Simulation summary

RaAg2Cl6 (Immm) by DFT-PBEsol → unit cell dimension a 5.268 angstrom, lattice parameter b 5.670 angstrom, c 15.86 angstrom, D_calc 4.589 g cm⁻³, average nearest-neighbour interatomic distance 2.504 angstrom
hexagonal LaSbAs (P6̄m2) by DFT-PBEsol (remark: doubtful) → mean carrier speed at the Fermi energy 6.512 10⁵ m/s
cubic MgSc₃O (Pm3̄m), strained +1.5% in shear between [110] and [001] by optB88-vdW → D(E) averaged from about 0.2 eV below to about 0.2 eV above EF 0.552 states/eV per atom, energy difference ΔE with respect to the unstrained lattice 0.910 meV atom⁻¹, shear stress τ 1.053 GPa
tetragonal Y₂LaNi (P4mm) by HISS → D(E) averaged from about 0.2 eV below to about 0.2 eV above EF 1.098 states/eV per atom, mean carrier speed at the Fermi energy 3.162 10⁵ m/s